Simulation summary

According to r2SCAN on HSE06 geometries, the (Mg_Al–Y_Al) defect complex in α-aluminum oxide (charge +1, spin 1, about C1 symmetry, nucleus: Mg with 5 O at 1.88 to 2.41 Å, part of the defect, 2.51 Å from the atom with the most spin) has a quadrupole coupling eQVzz/h of ²⁵Mg of 16.1 MHz and a net spin on the atom (in its Voronoi cell) of -0.001 electrons.
According to DD-PBE0 on HSE06 geometries, the (Mg_Ga–Gaᵢ) defect complex in beta-gallium(III) oxide (C2/m) (charge +1, spin 1/2, on the Ga site with 6 O at a mean 2.00 Å, about C1 symmetry, nucleus: Mg with 6 O at 2.01 to 2.17 Å, part of the defect, 3.22 Å from the atom with the most spin) (remark: this charge is never the stable one; the sign means little, as η is near 1) has a quadrupole coupling eQVzz/h of ²⁵Mg of -2.73 MHz.